First-principles data

Q: What does DFT-HSE06 give for triclinic LuV₂O₆ (001) (P1̄) (top layer O, then O and V, from the bulk band edges)?
A: The E_vac − E_VBM is 7.28 eV.